Computed values

| Crystal | System | Functional | Remark | Shortest edge of the pseudocubic cell [Å] | Middle edge of the pseudocubic cell [Å] | Longest edge of the pseudocubic cell [Å] |
|---|---|---|---|---|---|---|
| t-Hf0.5Zr0.5O2:Ca (P42/nmc) with 6.25% Ca on the cation sublattice and 3.12% charge-compensating V_O on the O sublattice | in-plane lattice fixed to the polar phase's (111) plane at +2% biaxial strain, most stable orientation of this phase, one Hf15Zr15Ca2O62 special quasirandom structure | DFT-r2SCAN | not checked against measurements; the tetragonal cell is distorted, and is tetragonal only on average | 5.128 | 5.135 | 5.235 |
| monoclinic ZrO2 (P21/c) with 6.25% of its metal sites occupied by Si and 1.56% of its O sites empty, the vacancies being uncompensated | fully relaxed, single Zr30Si2O63 SQS | r2SCAN+rVV10 | not checked against measurements | 5.139 | 5.165 | 5.357 |
| monoclinic (P21/c) HfO2 with Cd on 6.25% of the cation sites and compensating vacancies on 3.12% of the O sites | stress-free, one quasi-random Hf30Cd2O62 cell | DFT-PBEsol | not checked against measurements | 5.118 | 5.162 | 5.296 |
| t-HfO2:Ba (P42/nmc) with 6.25% Ba on the cation sublattice and 3.12% charge-compensating V_O on the O sublattice | in-plane lattice fixed to the polar phase's (001) plane at +2% biaxial strain, most stable orientation of this phase, one Hf30Ba2O62 special quasirandom structure | DFT (LDA) | not checked against measurements; the tetragonal cell is distorted, and is tetragonal only on average | 4.998 | 5.072 | 5.330 |